DFT results

Crystal  Space group  Theory  Calculated band-gap energy [eV]
Ga1 Ir2 V1  I4/mmm  r²SCAN  0.00
Ag1 Br6 K2 Mn1  P21/c  HSE06  0.00
As1 Ge1 S1  Pnna  HSE06  2.59
As1 Ba1 K1  P63/mmc  HSE06  1.11